Computed values

We ran DD-PBE0 on one added water molecule, intact or split into two hydroxyls, in amorphous Ga-Zn oxide (Ga:Zn = 5:1) (at a site beside a void where it rests at charge 0 as a whole molecule, with O bonded to Ga at 2.05 Å) (remark: a learned potential made the glass; not checked against measurements, and a related check on crystals missed; one site in one model; includes a lasting rearrangement of the glass) and found that its energy as two hydroxyls less that as the whole molecule is 0.50 eV. We ran DFT (r2SCAN) on one added water molecule, intact or split into two hydroxyls, in amorphous In-Ga oxide (In:Ga = 1:5) (at a site beside a void where it rests at charge 0 as two hydroxyls, with O bonded to Ga at 1.97 Å, Ga at 2.12 Å, and O bonded to Ga at 1.93 Å, In at 2.17 Å) (remark: a learned potential made the glass; not checked against measurements, and a related check on crystals missed; one site in one model) and found that its energy as two hydroxyls less that as the whole molecule is -0.14 eV.